The etch step *Ti + *OH + HF(g) + HF(g) → *Ti-F + HF(g) + H2O(g) (HF turning OH into H2O, with a second HF as the proton's relay) on hydroxylated anatase TiO2(001), with 4.7 terminal OH per nm² (1.28 nm² cell) was studied in r2SCAN+rVV10 (remark: not checked against measurements; other bonds change too), where its reverse barrier from the adsorbed products equals 0.32 eV and its max_(i<j) (Ej − Ei) along the reaction path, including desorption equals 0.93 eV.